Computed values

compound  space group  case  method  remark  surface energy [J/m^2]
trimagnesium dinitride (10-10) surface  P63/mmc, #194  film thickness 6.0 Å  SevenNet-0 (machine-learned potential)  -  1.1
PPdSm (11-20) surface  P63/mmc, #194  film thickness 6.2 Å  MACE-MPA-0 (machine-learned potential)  -  1.3
As4W5 (110) surface  I4/m, #87  film thickness 13.6 Å  r2SCAN  -  1.1
Ge2Mn (101) surface  I4/mcm, #140  film thickness 13.2 Å  optB86b-vdW  doubtful: it includes the strain energy of another functional's geometry  1.5
BaS4Sr3 (110) surface  P4/mmm, #123  film thickness 12.2 Å  HISS  doubtful: it includes the strain energy of another functional's geometry  0.4
Cd2MgSSe2 (100) surface  Immm, #71  film thickness 7.8 Å  HSE06  -  0.5
Cs2Hg3Ge2S8  P-1  (001) surface, 8.5 Å film  PBEsol  -  0.3
InMg2N (11-20) surface  R-3m, #166  film thickness 8.0 Å  PBEsol  -  1.2
BiNbO4  C2/c  (010) surface, 16.8 Å film  HISS+SOC  doubtful: it includes the strain energy of another functional's geometry  0.8
CoGaIrSc (110) surface  F-43m, #216  film thickness 6.4 Å  PBEsol  -  1.9
CeRuSi3 (100) surface  I4mm, #107  film thickness 6.2 Å  r2SCAN  -  1.5
Ni4ZnAl  C2/m  (100) surface, 3.8 Å film  PET-OMat-S (machine-learned potential)  -  2.2
CrRh3 (111) surface  Pm-3m, #221  film thickness 6.5 Å  r2SCAN  -  2.2
Ir7Rh3 (010) surface  C2/m, #12  film thickness 7.6 Å  LDA  doubtful: it includes the strain energy of another functional's geometry  3.8
Al5Co2Ni2Ru (11-20) surface  Cm, #8  film thickness 8.1 Å  HSE06  doubtful: it includes the strain energy of another functional's geometry  2.0
MoNb2 (001) surface  I4/mmm, #139  film thickness 14.6 Å  PBEsol  -  2.8
Hf3Ir2RhAl3  P-62m  (10-10) surface, 18.6 Å film  MS-PBEl  doubtful: it includes the strain energy of another functional's geometry  2.3
GePt2Sn (100) surface  Pmmn, #59  film thickness 7.9 Å  r2SCAN  -  1.1
Au3Cu  R-3m  (11-20) surface, 7.1 Å film  SevenNet-0 (machine-learned potential)  -  1.0
AlIn4P3Sb2 (100) surface  I-4m2, #119  film thickness 8.6 Å  PBEsol  -  0.6
IKO3 (100) surface  P21/m, #11  film thickness 8.3 Å  SCAN  doubtful: it includes the strain energy of another functional's geometry  0.3
As4In5P (110) surface  I4/mmm, #139  film thickness 11.2 Å  HSE06  doubtful: it includes the strain energy of another functional's geometry  0.3
CaGaRhSr (11-20) surface  R3m, #160  film thickness 10.6 Å  PET-OMAD-S (machine-learned potential)  -  0.7
In2Al2AsSb3  P3m1  (11-20) surface, 11.0 Å film  HSE06  doubtful: it includes the strain energy of another functional's geometry  0.4